DFT results

Ga + Rh system (two neutral atoms in free space), lowest state found, referenced to the free atoms; scalar-relativistic MP2 (remark: not checked against measurements; far from CCSD(T), as second order isn't enough); interaction energy (1.5 Å apart) 9.707 eV; interaction energy (1.6 Å apart) 3.943 eV; interaction energy (1.8 Å apart) -1.898 eV; interaction energy (2 Å apart) -3.955 eV